DFT results

1. orthorhombic Zr$_6$SeS$_3$ (space group Amm2, orthorhombic): r2SCAN+rVV10 (remark: doubtful: it includes the strain energy of another functional's geometry) energy of mixing from Zr3Se2 and Zr3S2 in the I4/mmm structure 11.78 meV/atom